Computed values

With DFT (PBEsol), we obtain for a neutral As-on-Al antisite in Ga2AlAs3 [P3m1] (24-atom cell, from the pure elements) an energy of formation of 2.14 eV.

Calculations on Mg3ZnO4 [Pm-3m] with DFT (PBEsol) yield a maximum phonon frequency at Γ (simulation cell) of 516.5 1/cm and a ΔH_mix relative to MgO (Fm-3m) and ZnO (Fm-3m) of -6.070 meV atom⁻¹.

Calculations on the HgP4 (010) surface [P21/c] (15.6 Å thick film) with DFT (PBEsol) yield an ionization potential of 4.92 eV.

Calculations on the tetragonal BaFe2As2 (100) surface [I4/mmm] (9.8 Å thick film) with r²SCAN+rVV10 (remark: doubtful) yield a density of states within about 0.2 eV of the Fermi energy of 0.806 states/eV per atom.

Calculations on LiMnNbO4 [P4322] with r2SCAN meta-GGA yield a maximum atom-resolved spin moment of 4.490 Bohr magnetons.

With MACE-MPA-0+D3(BJ) (machine-learned potential), we obtain for the Ba2YTaO6 (110) surface [Fm-3m] (9.0 Å thick film) a γ_surf of 1.60 J/m2.

Calculations on the TiGeSi (001) surface [C2/c] (8.7 Å thick film) with PET-OMat-S (machine-learned potential) yield a γ_surf of 1.47 J/m2.

Calculations on the AlB2-type NbB2 (10-11) surface (16.6 Å thick film) with DFT-LDA (remark: doubtful: it includes the strain energy of another functional's geometry) yield a γ_surf of 2.25 J/m2.